LAK on r2SCAN geometries run on Ga-Zn-O in the amorphous phase (Ga:Zn at. ratio 1:1), O atom (bonded to 1 Ga and 3 Zn; 3.74 Å from the defect) at interstitial H (charge -1; as H on metal; nearest metals Zn at 1.6 Å, Zn at 1.8 Å, Ga at 3.1 Å, Ga at 3.1 Å and Zn at 3.3 Å) (remark: such values missed their lab check; a learned potential made the glass; usually not the lowest form at this charge) finished: ¹⁷O C_Q = -2.02 MHz
HSE run on ordered In0.25Al0.75As (#215), lanthanum substitutional on indium, an ordered alloy finished: only stable charge state = 0.00 e
r2SCAN on HSE06 geometries run on antiferrodistortive strontium titanate, technetium substitutional on titanium, charge 0, spin 3/2, about C1 symmetry, nucleus: O with 2 Ti at 1.90 to 2.01 Å and 2 Sr at 2.67 to 2.70 Å, 4.3 Å from the atom with the most spin, mean of 4 alike (remark: some of the distortion may be the host's own; in a test radical the isotropic part was over 25% off the all-electron value) finished: ¹⁷O A_iso = -0.27 MHz, axial component of the ¹⁷O hyperfine tensor, (A∥ − A_iso)/2 = -0.37 MHz
r2SCAN-D4/SMD//B3LYP-D4 with no outer waters and a literature proton hydration energy run on 2+/1+ couple [Cu(CH5N)(H2O)5]²⁺/[Cu(CH5N)(H2O)3]⁺ in water, with 2 H2O released, ligand, in any protonation state: methylamine (remark: the same calculation in ωB97M-V/SMD missed its lab check; the method's mean absolute error on like measurements is 0.26 V) finished: standard electrode potential vs SHE = 0.26 V
r2SCAN+rVV10 run on slab of Ge(110) whose top-layer atoms are each capped with one H, etch step (*Ge)(*GeH)2Ge(OH) + H2O(g) + H2O(g) → (*GeH)2Ge(OH)2 + *GeH + H2O(g) (H2O breaking the Ge-Ge back bond, with a second H2O as the proton's relay), 1.36 nm² cell finished: new Ge-O bond length in the product = 1.79 Å, new Ge-H bond length in the product = 1.55 Å
HSE06-D3(BJ)//r2SCAN+rVV10 run on α-cristobalite SiO2(101) with 4.9 single silanols per nm², reaction O-SiCl3* + H2O2 → O-SiCl2(OOH)* + HCl (co-reactant's ligand exchange; following O-H* + SiCl4 → O-SiCl3* + HCl; the grafted Si is bonded to one O of the surface), 1.63 nm² cell finished: slab LUMO energy relative to vacuum after the reaction step (any gaseous product removed) = -1.56 eV
r²SCAN run on amorphous In-Zn oxide (In:Zn = 1:5), O atom (bonded to 4 Zn; 2.66 Å from the defect) at interstitial H (charge -1; as a hydroxyl; nearest metals Zn at 2.4 Å, Zn at 2.4 Å, Zn at 2.5 Å, Zn at 2.6 Å and Zn at 2.6 Å) (remark: not checked against measurements; a learned potential made the glass; it may ionize in a larger cell; metals trap two of the electrons, and in HSE06 such forms are almost never as stable as charge +1; includes a lasting rearrangement of the glass; without the cell's charged background, about 0.2 eV higher per unit of positive charge; with the core hole its sign may differ) finished: initial-state ΔBE(O 1s) vs. the O mean in the defect-free film = -0.07 eV, ΔEB(O 1s, initial state) with respect to the same site in the defect-free cell = 0.00 eV
r²SCAN run on a regular Ge-Ge bond with added 2 F near the interface of nitrided GeO2 on Ge(001), 1.1 Å into the Ge from interface 2 (remark: one site in one model; one charge is only metastable; includes a wider rearrangement of the stack; the same calculation in HSE06 missed its lab check) finished: ε(+2/+1) − E_VBM, Ge = 0.29 eV, ε(+2/0) − E_VBM, Ge = -0.41 eV, ε(+1/0) − E_VBM, Ge = -1.12 eV, ε(0/-2) − E_VBM, Ge = 0.70 eV